First-principles data

Calculations on monoclinic LiYO₂ with r2SCAN shifted to the HSE06 gap yield a n(0) of 1.81, an ion-clamped dielectric constant of 3.29, a RI at 589 nm of 1.84, a double refraction at long wavelengths of 0.023, a birefringence Δn at 589 nm of 0.026 and a constringence of 44.
Calculations on Y₃Mg₂Sb₃O₁₄ in R3̄m with DFT (r2SCAN) yield a splitting of the top two valence bands of 0.00 eV.
Calculations on YAg₈Zn₄ in I4/mmm with DFT (r2SCAN) yield a plasma frequency ωp of 5.88 eV, a √⟨v_F²⟩ of 8.25 ×10⁵ m/s, a bulk resistivity × electron mean free path of 12.3 ×10⁻¹⁶ Ω m², a lowest free-carrier plasma energy of 5.86 eV, a Drude plasma energy (maximum over directions) of 5.89 eV and a ρ0λ along the best axis of 12.2 ×10⁻¹⁶ Ω m².
Calculations on the 99Ru Mössbauer spectrum of V2Ru5SiB2 in P4/mbm with DFT (r2SCAN) yield a site-averaged isomer shift δIS (rel. to Ru metal) of -0.18 mm/s.